Simulation summary

According to r2SCAN+rVV10, a free-standing (010) slab of antipolar orthorhombic (Pbca) Hf₀.₅Zr₀.₅O₂ with 6 cation layers (indexed with a = 10.0 Å, b = 5.2 Å, c = 5.1 Å, Hf and Zr on alternating planes, each surface with 2 NH in place of O per 51 Å²) (remark: not checked against measurements; sensitive to the arrangement of H) has an average metal–nitrogen bond distance for N bonded to 4 cations on the side with the higher vacuum level of 2.18 Å, a mean Bader charge qB of nitrogen with 4 cation neighbours at the face where the vacuum level is higher of -1.72 e, an average bond length of NH₂ bonded to 2 cations on the surface with the higher vacuum level of 2.25 Å, a mean Bader charge on NH₂ coordinated to 2 cations on the higher-vacuum-level side of -0.60 e, an average metal–oxygen bond distance for O bonded to 2 cations on the side with the higher vacuum level of 1.98 Å and a mean Bader charge qB of oxygen with 2 cation neighbours at the face where the vacuum level is higher of -1.24 e.